rev-vdW-DF2 run on pristine (110) facet of Ta, ordered monolayer of the thiol C6H6S (R-SH → RS* + ½ H2, R = phenyl), 3.72 molecules/nm², 2 per cell (remark: not checked against measurements) finished: WF of the uncoated surface = 5.00 eV
r2SCAN run on Ti [P63/mmc], interstitial F, most stable site, F next to 6 Ti, F taken from HF with release of H2 (remark: not checked against measurements) finished: heat of solution without zero-point correction = -1.15 eV, E_sol (with ZPE) = -1.20 eV